First-principles data

[r2SCAN meta-GGA] orthorhombic RuTa2Sc (No. 71): B_0 = 173 GPa
[r2SCAN meta-GGA] double perovskite GdSr2SbO6: b-axis hole effective mass = 1.6 mₑ, effective mass of holes in the a direction = 2.0 mₑ, m_h* (⊥ ab plane) = 17 mₑ
[r2SCAN meta-GGA] monoclinic CaB2O4 (calcium metaborate) (No. 9): average electron effective mass = 3.50 mₑ
[r2SCAN meta-GGA] orthorhombic AlZn2Hf2 (No. 65): average QTAIM atomic volume of Hf = 16.7 Å3, average QTAIM atomic volume of Zn = 17.7 Å3, average QTAIM atomic volume of Al = 17.4 Å3
[r2SCAN meta-GGA] monoclinic Er4BaSi5O17 (No. 11) (remark: 4f levels left out): distance to the convex hull = 0.0 meV atom⁻¹, crystallographic density D_x = 5.72 g/cc
[r2SCAN meta-GGA] orthorhombic Mg2La2Ca (No. 63): net magnetic moment μ = 0.17 μ_B/atom
[r2SCAN+rVV10] Ba2Cd (I4/mmm): free-carrier plasma energy without interband screening = 3.45 eV, unscreened plasma energy (minimum over polarisation directions) = 3.11 eV, energy of the lowest plasmon mode = 7.32 eV, negative of the ratio of the real to the imaginary part of the permittivity at 633 nm = 0.79, solar energy absorption of an opaque layer = 43 %, VLT (10 nm film) = 51 %
[r2SCAN meta-GGA] monoclinic Cu2Ca (No. 12): real part ε_1 of the complex permittivity for 633 nm light = -7.3, Im(ε) at 633 nm = 7.4